[r²SCAN on r²SCAN+rVV10 geometries] 2H-MoSe2 (P63/mmc) with Cl on 6.25% of the Se sites (2.0×10²¹ cm⁻³), bulk layered crystal, periodic array of neutral dopants, at the undoped r2SCAN+rVV10 lattice, site symmetry 3m, no spin-orbit coupling (remark: not checked against measurements; another form is close in energy, and other methods may prefer it): undoped-host energy of the conduction valley 0.25 of the way from K toward H, measured from the CBM = 0.179 eV, doping-induced change in the energy of the conduction valley at 0.25 of the way along K→H relative to the CBM = 0.104 eV, depth of the K hole valley below the top of the valence band in the undoped host = 0.323 eV, doping-induced change in the depth of the K valence valley below the VBM = -0.032 eV
[TASK on r²SCAN+rVV10 geometries] 2H-WSe2 (P63/mmc) with S on 2.08% of the Se sites (6.7×10²⁰ cm⁻³), bulk layered crystal, periodic array of neutral dopants, at the undoped r2SCAN+rVV10 lattice, no spin-orbit coupling (remark: not checked against measurements): undoped-host energy of the conduction valley 0.25 of the way from K toward H, measured from the CBM = 0.096 eV, doping-induced change in the energy of the conduction valley at 0.25 of the way along K→H relative to the CBM = -0.009 eV, depth of the K hole valley below the top of the valence band in the undoped host = 0.222 eV, doping-induced change in the depth of the K valence valley below the VBM = 0.013 eV
[TASK on r²SCAN+rVV10 geometries] nitrogen-doped 2H-MoSe2 (P63/mmc) at a doping level of 3.2×10²⁰ atoms/cm³ (1% Se-site substitution), bulk layered structure, periodically repeated neutral impurities, r2SCAN+rVV10 lattice of the pure host, spin-orbit coupling not included (remark: not checked against measurements; its carriers are neither clearly free nor bound): undoped-host energy of the conduction valley 0.25 of the way from K toward H, measured from the CBM = 0.033 eV, doping-induced change in the energy of the conduction valley at 0.25 of the way along K→H relative to the CBM = -0.047 eV, depth of the K hole valley below the top of the valence band in the undoped host = 0.329 eV